Calculated properties

alpha-AgGaO2 (R-3m), +1.5% biaxial strain in the (0001) plane | GLLB-SC | electron band mass 0.34 m₀